{"formula": "In2Ga2P3As", "sg": "R3m", "case": "Cd substituting for In (next to 4 P), 1 in 8", "xc": "LAK", "remark": "doubtful: it includes the strain energy of another functional's geometry", "substitution energy [eV]": 1.24}
{"formula": "hexagonal molybdenum ditelluride", "case": "Bi_{Mo} defect, under -2% of biaxial strain in the (0001) plane, 1 in 8", "xc": "PBE", "remark": "doubtful: it includes the strain energy of another functional's geometry", "substitution energy [eV]": 3.47}
{"formula": "A15 Nb3Ga", "sg": "Pm-3n", "case": "Pb substituting for Ga, 1 in 8", "xc": "SevenNet-0 (machine-learned potential)", "substitution energy [eV]": 1.07}
{"formula": "HfZrTi2Si4", "sg": "No. 2", "case": "In_{Si} defect (next to 1 Hf, 2 Si, 4 Ti and 2 Zr), 1 in 16", "xc": "PET-OMat-S (machine-learned potential)", "substitution energy [eV]": 1.90}
{"formula": "Zr2SSe2Te", "sg": "No. 156", "case": "I_{Te} defect (site 2 of 2), 1 in 8", "xc": "PBE+D3(BJ)", "substitution energy [eV]": -0.99}
{"formula": "NbSi2C3", "sg": "No. 156", "case": "P_{C} defect (next to 1 Nb and 3 Si), 1 in 12", "xc": "rSCAN", "remark": "doubtful: it includes the strain energy of another functional's geometry", "substitution energy [eV]": -0.12}
{"formula": "Li2TaNbO6", "sg": "No. 146", "case": "Mo_{Ta} defect, 1 in 4", "xc": "PBEsol", "substitution energy [eV]": 3.81}
{"formula": "silicon carbide", "sg": "No. 156", "case": "P_{C} defect (site 4 of 5), 1 in 20", "xc": "PBEsol", "remark": "doubtful", "substitution energy [eV]": 2.48}
{"formula": "HfZrSi2O8", "sg": "I-4", "case": "Ga substituting for Si (site 1 of 2), 1 in 4", "xc": "vdW-DF", "remark": "doubtful: it includes the strain energy of another functional's geometry", "substitution energy [eV]": 4.33}
{"formula": "dinickel boride", "sg": "No. 140", "case": "Zn_{Ni} defect, 1 in 16", "xc": "r2SCAN", "substitution energy [eV]": 0.50}
{"formula": "GeSi2", "sg": "No. 1", "case": "Sn_{Si} defect (site 2 of 8), 1 in 16", "xc": "PBE", "substitution energy [eV]": 0.50}
{"formula": "YScSiO5", "sg": "No. 5", "case": "F_{O} defect (site 3 of 10), 1 in 20", "xc": "r2SCAN+D3(BJ)", "remark": "doubtful: it includes the strain energy of another functional's geometry", "substitution energy [eV]": 2.29}
{"formula": "pyrite-type PtSb2", "sg": "Pa-3", "case": "Co substituting for Pt, 1 in 8", "xc": "r2SCAN", "substitution energy [eV]": 1.59}
{"formula": "ordered InP0.2As0.8", "sg": "No. 8", "case": "Sn_{In} defect (site 2 of 5), 1 in 15", "xc": "PBEsol", "remark": "doubtful", "substitution energy [eV]": 0.63}
{"formula": "ordered Ga0.5Al0.5P", "sg": "No. 115", "case": "Zn_{Al} defect, 1 in 8", "xc": "MACE-MPA-0+D3(BJ) (machine-learned potential)", "substitution energy [eV]": 0.68}
{"formula": "ScIn3O6", "sg": "R3", "case": "Pb substituting for In (site 3 of 3), 1 in 12", "xc": "PBE", "remark": "doubtful: it includes the strain energy of another functional's geometry", "substitution energy [eV]": 2.16}
{"formula": "Ga2Al4PAs5", "sg": "No. 156", "case": "Te_{As} defect (site 5 of 5), 1 in 15", "xc": "PBE", "remark": "doubtful: it includes the strain energy of another functional's geometry", "substitution energy [eV]": 1.02}
{"formula": "SnGeSi4", "sg": "No. 8", "case": "P_{Si} defect (site 3 of 8), 1 in 24", "xc": "PBE", "remark": "doubtful: it includes the strain energy of another functional's geometry", "substitution energy [eV]": 0.13}
{"formula": "In2GaAlP4", "sg": "No. 156", "case": "Sn_{Al} defect, 1 in 4", "xc": "PBEsol", "substitution energy [eV]": 1.61}
{"formula": "GeBi2Te4", "case": "S_{Te} defect (next to 3 Bi) in a sheet, 1 in 16", "xc": "PBE", "substitution energy [eV]": -0.12}
{"formula": "rock-salt AlAs", "sg": "Fm-3m", "case": "Se substituting for As, 1 in 27", "xc": "LDA", "remark": "doubtful: it includes the strain energy of another functional's geometry", "substitution energy [eV]": -0.95}
{"formula": "Hf2ZrTiN4", "sg": "No. 10", "case": "Sn_{Ti} defect, 1 in 4", "xc": "PBEsol", "remark": "doubtful: it includes the strain energy of another functional's geometry", "substitution energy [eV]": 6.64}
{"formula": "InBP2", "sg": "No. 160", "case": "S_{P} defect (4-fold site), 1 in 14", "xc": "MACE-MPA-0 (machine-learned potential)", "remark": "doubtful: it relaxed to a cell whose proportions differ from the given one's by over 8%", "substitution energy [eV]": -0.88}
{"formula": "Ga5AlAs6", "sg": "No. 156", "case": "In_{Ga} defect (site 2 of 5), 1 in 15", "xc": "r2SCAN", "remark": "doubtful: it includes the strain energy of another functional's geometry", "substitution energy [eV]": 0.25}
{"formula": "Mg4SSeTe2", "sg": "No. 6", "case": "Bi_{Se} defect, 1 in 4", "xc": "PBE+D3(BJ)", "remark": "doubtful: it includes the strain energy of another functional's geometry", "substitution energy [eV]": 3.40}
{"formula": "ordered AlP0.5As0.5", "sg": "No. 156", "case": "Sn_{As} defect, 1 in 9", "xc": "MACE-MPA-0 (machine-learned potential)", "substitution energy [eV]": 1.87}
{"formula": "TiPtSe2Te2", "case": "Cl_{Te} defect (next to 3 Ti) in a sheet, 1 in 8", "xc": "r2SCAN", "substitution energy [eV]": -1.09}
{"formula": "YSc4InN6", "sg": "No. 8", "case": "Sn_{Sc} defect (site 3 of 4), 1 in 8", "xc": "r2SCAN", "substitution energy [eV]": 5.65}
{"formula": "SnGe6C", "sg": "No. 156", "case": "In_{Sn} defect, 1 in 4", "xc": "PBE+D3", "remark": "doubtful: it includes the strain energy of another functional's geometry", "substitution energy [eV]": -0.36}
{"formula": "zinc silicate phase II", "case": "Ga_{Si} defect, 1 in 4", "xc": "LDA", "substitution energy [eV]": 5.43}
{"formula": "ordered W0.5Mo0.5Se2", "sg": "No. 164", "case": "Nb_{W} defect, 1 in 6", "xc": "LDA", "remark": "doubtful: it includes the strain energy of another functional's geometry", "substitution energy [eV]": -0.77}
{"formula": "cubic zirconium pyrophosphate", "sg": "No. 205", "case": "Cl_{O} defect (next to 2 P), 1 in 28", "xc": "PBE", "remark": "doubtful", "substitution energy [eV]": 5.36}